Computed values

compound, case, functional, valence band maximum below the vacuum level [eV], measured
galena (lead sulfide), "(110) surface plane, film 4.3 angstroms in thickness", HSE06 hybrid DFT, 5.3, PbS (Fm-3m): ionisation energy 5 eV (photoemission threshold)